Within r2SCAN+rVV10 shifted to the HSE06 gap, Sr2CaTe3 (space group Immm) is found to have a theoretical energy difference ΔE (absorption onset minus band gap) of 0.87 eV, a direct absorption edge (α = 10 μm⁻¹) of 3.38 eV, an absorption coefficient at 589 nm from direct transitions of 0.00 per μm and a η_max of an ideal 0.5 μm thick solar cell (direct transitions only) of 1.8 %.
CsNaPtBi2 (space group Cmcm) was studied in r2SCAN+rVV10 shifted to the HSE06 gap, where its theoretical energy difference ΔE (absorption onset minus band gap) equals 0.36 eV, its direct absorption edge (α = 10 μm⁻¹) equals 1.21 eV, its absorption coefficient at 589 nm from direct transitions equals 59 per μm and its η_max of an ideal 0.5 μm thick solar cell (direct transitions only) equals 18.0 %.
Rb3HgF6 (space group P21/c) was studied in r2SCAN shifted to the HSE06 gap, where its theoretical energy difference ΔE (absorption onset minus band gap) equals 0.02 eV, its direct absorption edge (α = 10 μm⁻¹) equals 2.25 eV, its absorption coefficient at 589 nm from direct transitions equals 0.00 per μm and its η_max of an ideal 0.5 μm thick solar cell (direct transitions only) equals 11.7 %.
Within r2SCAN+U shifted to the HSE06 gap, MgV8(PO4)12 (space group P1) is found to have a theoretical energy difference ΔE (absorption onset minus band gap) of 0.04 eV, a direct absorption edge (α = 10 μm⁻¹) of 3.48 eV, an absorption coefficient at 589 nm from direct transitions of 0.27 per μm and a η_max of an ideal 0.5 μm thick solar cell (direct transitions only) of 19.5 %.